excess chlorine atom in a-Ru70Ta30, average over structural realizations; r2SCAN on a learned potential's geometries (remark: a learned potential made the glass; too high, as those sites weren't relaxed in DFT); median site energy of the other sites relative to the most stable site: 2.16 eV
an extra Cl atom in amorphous Ru72B28, mean over cells; r2SCAN on a learned potential's geometries (remark: a learned potential made the glass; too high, as those sites weren't relaxed in DFT); median site energy of the other sites relative to the most stable site: 2.48 eV